Computed values

When Sc(N(CH3)2)3 adsorbed on Al/Sc-terminated Al3Sc(111) precovered with 5.4 C2H5 per nm² (surface cell area 2.03 nm²) is calculated with rev-vdW-DF2 (remark: this method missed its lab check on clean surfaces), the adsorption energy E_ads (negative = bound) is -0.95 eV.